First-principles data

r2SCAN + SOC run on Ba3GaN3 [P63/m, hexagonal] finished: SOC-corrected r2SCAN band gap = 0.63 eV
r2SCAN run on Ca3In2N4 [C2/c, monoclinic] finished: average Ca Bader charge = 1.47 e, average In Bader charge = 1.30 e, average N Bader charge = -1.75 e
r2SCAN + SOC run on BiN3S4Cl4 [P-1, triclinic] finished: spin-orbit-induced spin splitting in the valence band = 0.00 meV, VB spin-splitting coefficient α = 0.00 eV Å, conduction-band spin splitting = 0.00 meV, linear spin-splitting coefficient of the conduction band = 0.00 eV Å
r2SCAN run on RbLi2BN2 [I4/mmm, tetragonal] finished: electron effective mass = 0.47 mₑ